Calculated properties

r²SCAN gives Gd2GeO5 [Pnma, orthorhombic] an E_VBM − E_VBM(opposite spin) of 0.06 eV and an opposite-spin conduction band edge above the CBM of 0.02 eV.